DFT results

Crystal  Case  Method  Remark  Theoretical doping-induced change in the separation of the host-like conduction and valence band edges [eV]
bulk GaP (F-43m) in which 1.56% of the gallium sites are occupied by zinc (impurity density 3.9×10²⁰ cm⁻³)  periodic dopants in charge state q = 0, undoped lattice parameters from r2SCAN, w/o SOC  r²SCAN  the same calculation in HSE06 missed its lab check  -0.026
InGaZnO4 (space group R3m) with 6.25% Y substitution on the Zn sublattice (7.7×10²⁰ cm⁻³)  periodically doped crystal, Ga and Zn segregated by layer, neutral dopants, cell held at the pristine r2SCAN size and shape, no spin-orbit interaction  r²SCAN  the same calculation in HSE06 missed its lab check  0.084
2H-WSe2:Te (P63/mmc, [Te] = 3.2×10²⁰ cm⁻³, 1% of Se sites)  bulk layered structure, periodically repeated neutral impurities, r2SCAN+rVV10 lattice of the pure host, spin-orbit coupling not included  TASK on r²SCAN+rVV10 geometries  the same calculation in HSE06 missed its lab check  -0.009
Tl-substituted Si3Ge (P-4m2, 2.08% of Si atoms replaced, dopant density 7.5×10²⁰ cm⁻³)  ordered alloy host, neutral dopants in a periodic supercell, site with 2 Si and 2 Ge neighbors, lattice fixed at undoped r2SCAN values, C_2v site, without spin-orbit coupling  r²SCAN  the same calculation in HSE06 missed its lab check; another form is close in energy, and other methods may prefer it  -0.135
bulk BP (F-43m) in which 1.56% of the phosphorus sites are occupied by selenium (impurity density 6.7×10²⁰ cm⁻³)  periodic dopants in charge state q = 0, undoped lattice parameters from r2SCAN, w/o SOC  TASK on r²SCAN geometries  the same calculation in HSE06 missed its lab check  -0.017
2H-MoSe2 (P63/mmc) with P on 1% of the Se sites (3.2×10²⁰ cm⁻³)  bulk layered crystal, periodic array of neutral dopants, at the undoped r2SCAN+rVV10 lattice, no spin-orbit coupling  TASK on r²SCAN+rVV10 geometries  the same calculation in HSE06 missed its lab check  -0.055
crystalline GaAs (F-43m) containing 6.25 P_As impurities per hundred As sites (1.4×10²¹ cm⁻³)  periodic dopants in charge state q = 0, undoped lattice parameters from r2SCAN, w/o SOC  r²SCAN  the same calculation in HSE06 missed its lab check  0.022
AlAs (F-43m) with Be on 1.56% of the Al sites (3.4×10²⁰ cm⁻³)  periodic array of neutral dopants, at the undoped r2SCAN lattice, no spin-orbit coupling  r²SCAN  the same calculation in HSE06 missed its lab check  -0.019
Si3Ge (P-4m2) with Tl on 3.12% of the Ge sites (3.8×10²⁰ cm⁻³)  ordered alloy, periodic array of neutral dopants, at the undoped r2SCAN lattice, no spin-orbit coupling  TASK on r²SCAN geometries  the same calculation in HSE06 missed its lab check  -0.154
rutile GeO2 (P42/mnm) with Si on 4.17% of the Ge sites (1.5×10²¹ cm⁻³)  periodic array of neutral dopants, at the undoped r2SCAN lattice, no spin-orbit coupling  TASK on r²SCAN geometries  the same calculation in HSE06 missed its lab check  0.003
diamond (Fd-3m) with Sb on 1.56% of the C sites (2.8×10²¹ cm⁻³)  periodic array of neutral dopants, at the undoped r2SCAN lattice, no spin-orbit coupling  TASK on r²SCAN geometries  the same calculation in HSE06 missed its lab check  -0.330
AlP (F-43m) with Se on 3.12% of the P sites (7.6×10²⁰ cm⁻³)  periodic array of neutral dopants, at the undoped r2SCAN lattice, no spin-orbit coupling  LAK on r²SCAN geometries  the same calculation in HSE06 missed its lab check  0.014